Computed values

With HSE06, on the structure from r2SCAN, of the electrons alone, at long wavelengths, we obtain for orthorhombic Nd₃FeO₆ [Cmc2₁, #36] an optical birefringence of 0.040 and a RI of 2.006.